First-principles data

Formula & Symmetry & System & Method & Remark & Result & measured \\
\hline
tetragonal NiPd$_{3}$ & P4/mmm & - & HSE06 & doubtful: the run may have ended in a false, metastable or unconverged electronic or spin state & largest spin moment on one atom 1.359 μB & - \\
monoclinic SnGeAs$_{4}$Te$_{8}$ & C2/m & - & BEEF-vdW & - & electron effective mass 0.07 m_e & - \\
A15 AuTa$_{3}$ & - & - & r²SCAN & - & lattice constant a 5.211 Å & a = 5.222 Å (Cr3Si type) \\
MgScZr2 & P4mm & - & PBEsol & - & elastic constant C13 56.48 GPa; elastic constant C33 84.98 GPa; elastic constant C44 49.88 GPa; Poisson's ratio (Hill average) 0.304; longitudinal speed of sound in a polycrystal 4.814 km/s; transverse speed of sound in a polycrystal 2.554 km/s & - \\
rhombohedral Cu$_{2}$NiCo (11$\bar{2}$0) surface & R3m & 3.7 Å slab & PBEsol & - & computed band gap 0.00 eV & - \\
rhombohedral PdIr$_{2}$Cr (10$\bar{1}$0) surface & R$\bar{3}$m & 7.7 Å slab & PBEsol & - & density of states within about 0.2 eV of the Fermi level 1.030 states/eV per atom & - \\
trigonal Pd$_{15}$SnTe$_{16}$ & P$\bar{3}$m1 & - & MS-PBEl & - & density of states within about 0.4 eV of the Fermi level 0.515 states/eV per atom & - \\
monoclinic Zn$_{2}$Al$_{13}$Ga$_{9}$Sr$_{6}$ & C2 & dopant pair: middle & PBEsol & - & density of states within about 0.4 eV of the Fermi level 0.258 states/eV per atom & - \\
trigonal Zn$_{5}$Hg$_{3}$S$_{6}$Se$_{2}$ & P3m1 & gold dopant on a mercury site (site 3 of 3), site fraction 1/9 & SOGGA & doubtful: it includes the strain energy of another functional's geometry & substitution energy 0.66 eV & - \\
orthorhombic CrW (001) surface & Imma & 4.3 Å slab & PBEsol & - & work function 4.72 eV & - \\
VSe2H & R3m & sheet, 3 layers & r2SCAN+D3(BJ) & - & cleavage energy 0.50 J/m2 & - \\
CsThS2F & P21/m & (010) surface, 4.2 Å film & HSE06 & - & electron affinity 1.83 eV & - \\
monoclinic Y$_{6}$SiS$_{5}$ & C2/m & bismuth dopant on an yttrium site (site 1 of 2), site fraction 1/18 & optPBE-vdW & doubtful: it includes the strain energy of another functional's geometry & substitution energy 3.78 eV & - \\
tetragonal PdBaN & P4$_{2}$/mmc & neutral hydrogen interstitial defect, 24-atom simulation cell & r2SCAN+SOC & - & density of states within about 0.4 eV of the Fermi level 0.437 states/eV per atom & - \\
trigonal Pd$_{2}$LaBaP$_{2}$ (11$\bar{2}$0) surface & P$\bar{3}$m1 & 8.4 Å slab & HSE06 & doubtful: it includes the strain energy of another functional's geometry & surface energy 1.08 J/m2 & - \\
Au2Pd3Sn2 & C2/m & (100) surface, 9.0 Å film & SOGGA & - & density of states within about 0.2 eV of the Fermi level 0.414 states/eV per atom & - \\
tetragonal CuMgBa (100) surface & P4/nmm & 4.3 Å slab & r²SCAN & - & surface energy 0.63 J/m2 & - \\
monoclinic TiHf$_{2}$Mg$_{3}$N$_{6}$ & C2/m & - & r²SCAN & - & volume 10.8 Å³/atom & - \\
orthorhombic Ag$_{3}$AsSe$_{4}$ & Pmn2$_{1}$ & - & r²SCAN & - & formation energy -0.11 eV/atom & - \\
hexagonal Bi$_{3}$Ag$_{2}$Au$_{3}$ & P6$_{3}$/mcm & cadmium dopant on a silver site, site fraction 1/8 & HSE06 & - & density of states within about 0.4 eV of the Fermi level 0.324 states/eV per atom & - \\
cubic Cu$_{3}$Fe$_{4}$LuO$_{12}$ & Im$\bar{3}$ & neutral oxygen monovacancy, 40-atom simulation cell & r²SCAN & doubtful & mean outward shift of the defect site's first shell of neighbours 0.020 Å; largest shift of a host atom 0.251 Å & - \\
hexagonal ZrHfSbAs & P$\bar{6}$m2 & - & rVV10 & - & density of states within about 0.4 eV of the Fermi level 0.317 states/eV per atom & - \\
SnGe3Si6 & Imm2 & neutral Ge vacancy (site 3 of 3), 30-atom cell, from the pure elements & r²SCAN & doubtful: a label or description may not fit the structure that was computed & formation energy 1.37 eV & - \\
CrTi2ZrN4 & R3m & - & r²SCAN & - & density of states within about 0.2 eV of the Fermi level 0.314 states/eV per atom; spin polarisation near the Fermi level -12.35 %; shear modulus (Hill average) 178.2 GPa; Young's modulus (Hill average) 438.1 GPa; elastic constant C11 505.0 GPa; elastic constant C12 138.8 GPa & - \\
ScInSe2 & R-3m & - & SevenNet-0 (machine-learned potential) & without LO-TO splitting & highest zone-center phonon 208 cm-1 & - \\
tetragonal Cu$_{8}$Au (100) surface & I4/mmm & 11.6 Å slab & r²SCAN & - & density of states within about 0.2 eV of the Fermi level 0.280 states/eV per atom & - \\
monoclinic InMg$_{7}$ & C2/m & neutral indium monovacancy, In-rich limit, 32-atom supercell & HSE06 & doubtful: it includes the strain energy of another functional's geometry & formation energy 1.37 eV & - \\
orthorhombic PdPtFe$_{3}$Mn (110) surface & Pmm2 & 4.3 Å slab & HSE06 & - & density of states within about 0.2 eV of the Fermi level 0.357 states/eV per atom; spin polarisation near the Fermi level -22.48 %; largest spin moment on one atom 4.304 μB & - \\
orthorhombic TaO$_{2}$I & Cmcm & 2D sheet, 2-layer slab & r2SCAN+D3(BJ) & - & electron effective mass 0.32 m_e & - \\
Ga2Sc3InN6 & P1 & - & HSE06 & - & computed band gap 3.44 eV & - \\
pyrite-type PtP$_{2}$ & Pa$\bar{3}$ & - & SCAN & - & computed widest gap near the Fermi level 1.495 eV; computed gap between filled and empty levels 1.495 eV & - \\
tetragonal SnNi$_{2}$BaSb (100) surface & P4/nmm & 9.0 Å slab & PET-OMat-S (machine-learned potential) & - & surface energy 0.64 J/m2 & - \\